DFT results

At the DFT (r2SCAN) level, the (010) surface plane of MoZrSi in Pnma, orthorhombic (7.0 Å film) shows a surface energy σ of 2.6 J/m².
According to r2SCAN+SOC, a neutral Zr-site vacancy in Ga<sub>2</sub>PdPtZr<sub>2</sub> in P-6m2, hexagonal (36-atom cell, from the pure elements) (remark: doubtful: it includes the strain energy of another functional's geometry) has a defect formation energy of 2.2 eV.
According to r2SCAN+D3(BJ), the (110) surface plane of BeCsCl<sub>3</sub> in C2/m, monoclinic (20.9 Å film) (remark: doubtful: it includes the strain energy of another functional's geometry) has a surface energy σ of 0.2 J/m².
At the DFT (PBEsol) level, the (010) surface of Zn3SeTe2 in Cc (6.3 Å film) shows an ionization potential (IP) of 5.2 eV.